Computed values

- V2Pt2SSe7 (space group P3m1): PBE+D3(BJ) formation enthalpy -0.5 eV atom⁻¹